Calculated properties

With r2SCAN, we obtain for a (110) film of Co2AlSi (about 8 Å thick (on the ordered crystal's own axes), with Zn for the outermost Al) a magnetic moment of 0.32 μB/atom.
With PBEsol, we obtain for Fe<sub>2</sub>Co<sub>3</sub>Pt<sub>4</sub> [C2/m] a magnetic moment of 1.37 μB/atom.